Task: estimate the rev-vdW-DF2 result for HfHCl(ads) → HfH(ads) + Cl(ads) on HfN(100) with mixed Hf/N termination (remark: the program warned about an electronic state).
Answer: length of the breaking Hf-Cl bond in the transition state 3.92 Å, abs(ν_imag) at the TS, rigid slab 40 1/cm, q_ads(TS), net Bader charge -0.68 e and zero-point energy contribution to the forward activation barrier -0.01 eV